| Formula | Symmetry | Case | Theory | Remark | Substitutional energy [eV] |
|---|---|---|---|---|---|
| AlMoB MAB phase | - | Ga at the Al position (Ga_Al), 1 of 10 replaced | MACE-MPA-0 (machine-learned potential) | - | 0.55 |
| scandium (Sc) | Fm-3m | substitutional Zn (Zn_Sc), 1 of 27 replaced | GGA-PBEsol | - | -0.13 |
| Al₄N₃P | Pm | C at the N position (C_N) (site 1 of 3), at a (001) biaxial strain of +1.5% (ordered structure's axes), site fraction 1/12 | PBE+D3(BJ) | doubtful: it includes the strain energy of another functional's geometry | 3.44 |
| TiMoS2Se2 | P-6m2 | Cl substituting for S, 1 in 8 | MACE-MPA-0 (machine-learned potential) | doubtful: it includes the strain energy of another functional's geometry | -1.15 |
| Nb₃B₂ | P4/mbm | Hf at the Nb position (Hf_Nb) (6-fold site), 1 of 18 replaced | GGA-PBEsol | doubtful: it includes the strain energy of another functional's geometry | 0.29 |
| potassium magnesium hydride (KMgH₃) | Pm-3m | Ba at the K position (Ba_K), 1 of 8 replaced | r²SCAN | doubtful | 0.29 |
| sodium thioarsenate (Na₃AsS₄) | I-43m | Ge at the As position (Ge_As), 1 of 4 replaced | PET-OMat-S (machine-learned potential) | - | -0.07 |
| ordered Ge₀.₈₇₅Si₀.₁₂₅ | R3 | In at the Si position (In_Si), 1 of 4 replaced | GGA-PBEsol | - | -0.07 |
| ZnSiSb₂ | R3m | Sn at the Si position (Sn_Si), 1 of 13 replaced | AM05 | doubtful: it includes the strain energy of another functional's geometry | -0.52 |
| Cd2SSe | R3m | P substituting for S, 1 in 7 | GGA-PBE | doubtful: it includes the strain energy of another functional's geometry | 2.21 |
| Ru₂LaSi₂ | I4/mmm | Au at the Ru position (Au_Ru), 1 of 10 replaced | GGA-PBE | - | 0.70 |
| ilmenite-type lithium metaarsenate | - | Sn at the As position (Sn_As), 1 of 8 replaced | RPBE+D3 | doubtful: it includes the strain energy of another functional's geometry | 1.28 |
| MoSTe | P-3m1 | Br substituting for S, 1 in 8 | LDA | doubtful: it includes the strain energy of another functional's geometry | 0.81 |
| Ni₃CoSi₈ | Pmmm | Pt at the Ni position (Pt_Ni) (site 2 of 2), 1 of 6 replaced | GGA-PBE | doubtful: it includes the strain energy of another functional's geometry | 0.05 |
| KMgAs | P63mc | Ag substituting for Mg, 1 in 8 | MACE-MPA-0 (machine-learned potential) | - | 1.15 |
| magnesium diselenite (MgSe₂O₅) | Pbcn | In at the Se position (In_Se), 1 of 8 replaced | GGA-PBEsol | - | 0.78 |
| ordered Si₀.₅Sn₀.₅ | P3m1 | Bi at the Sn position (Bi_Sn) (next to 4 Sn), 1 of 12 replaced | MACE-MPA-0 (machine-learned potential) | - | 0.48 |
| rock-salt strontium telluride | - | As at the Te position (As_Te), 1 of 16 replaced | PET-OMat-S (machine-learned potential) | - | 1.76 |
| NiNb₄Si | P4/mcc | Pt at the Ni position (Pt_Ni), 1 of 4 replaced | RPBE | doubtful: it includes the strain energy of another functional's geometry | -0.69 |
| TiSiC2 | P3m1 | Al substituting for Ti, 1 in 9 | rSCAN | doubtful: it includes the strain energy of another functional's geometry | 1.54 |
| galena (lead(II) sulfide) | - | Se at the S position (Se_S), 1 of 16 replaced | PET-OMat-S (machine-learned potential) | - | 0.03 |
| Pd | Fm-3m | Au substituting for Pd, 1 in 27 | r²SCAN | doubtful: it includes the strain energy of another functional's geometry | -0.20 |
| ordered Cd₀.₇₅Hg₀.₂₅Te | R3m | P at the Te position (P_Te) (site 1 of 4), 1 of 16 replaced | PBE+D3(BJ) | doubtful: it includes the strain energy of another functional's geometry | 1.51 |
| gold (Au) | Fm-3m | substitutional Ni (Ni_Au), 1 of 27 replaced | GGA-PBE | - | 0.19 |
| niobium monoxide (NbO) | Pm-3m | Sb at the Nb position (Sb_Nb), 1 of 12 replaced | GGA-PBE | doubtful: it includes the strain energy of another functional's geometry | 4.18 |
| Ni₂LaGe₂ | I4/mmm | Fe at the Ni position (Fe_Ni), 1 of 10 replaced | PET-OMat-S (machine-learned potential) | - | 0.61 |
| KO₃Br | R3m | Na at the K position (Na_K), 1 of 7 replaced | r2SCAN+D3(BJ) | doubtful: it includes the strain energy of another functional's geometry | 0.67 |
| Si₅C | I-4m2 | As at the C position (As_C), 1 of 5 replaced | PET-OMat-S (machine-learned potential) | - | -1.77 |
| Ge₂Si₅ | Imm2 | C at the Ge position (C_Ge) (site 4 of 4), 1 of 8 replaced | GGA-PBEsol | - | 1.24 |
| Pb2ZrTiO6 | Pmm2 | In substituting for Pb, 1 in 8 | GGA-PBE | doubtful: it includes the strain energy of another functional's geometry | 1.01 |
| auric oxide (Au₂O₃) | Fdd2 | Cl at the O position (Cl_O) (2-fold site), 1 of 18 replaced | SevenNet-0 (machine-learned potential) | - | 0.40 |
| KCdSb | P4/nmm | Te substituting for Sb, 1 in 8 | LDA | doubtful | -0.46 |